Computed values

- monoclinic HfO2, S–W defect pair (SO–WHf), charge +1, spin 1/2, on the O site with 4 Hf at a mean 2.20 Å, about C1 symmetry, nucleus: O with 1 W at 1.86 Å and 2 Hf at 2.12 to 2.21 Å, 1.86 Å from the atom with the most spin: DD-PBE0 on HSE06 geometries isotropic hyperfine interaction with the oxygen-17 nucleus 2.44 MHz, ¹⁷O anisotropic hfi parameter (A∥ − a)/2 -7.32 MHz, ¹⁷O nuclear quadrupole coupling e²Qq/h 2.46 MHz, Voronoi spin population of the atom 0.041 electrons
- α-Al2O3, La–O defect pair (La_{Al}–O_{i}), charge +1, spin 1/2, about C1 symmetry, nucleus: O with 1 O at 1.32 Å, 2 Al at 1.89 to 2.09 Å and 1 La at 2.61 Å, 1.32 Å from the atom with the most spin: PBEsol on HSE06 geometries isotropic hyperfine interaction with the oxygen-17 nucleus -11.4 MHz, ¹⁷O anisotropic hfi parameter (A∥ − a)/2 -47.8 MHz, ¹⁷O nuclear quadrupole coupling e²Qq/h -13.9 MHz, Voronoi spin population of the atom 0.262 electrons